{"compound": "CuAlTe2", "system": "sheet, +6% uniaxial strain in its plane, at right angles to a shortest lattice vector, other dimensions held", "method": "PW91", "electron affinity [eV]": 4.21}
{"compound": "SnAsSe3", "system": "2D slab", "method": "r2SCAN", "electron affinity [eV]": 4.48}
{"compound": "BN", "system": "2D slab", "method": "PBEsol", "electron affinity [eV]": 1.24}
{"compound": "Li3ScGa2S6", "system": "sheet", "method": "r²SCAN+rVV10", "electron affinity [eV]": 4.42}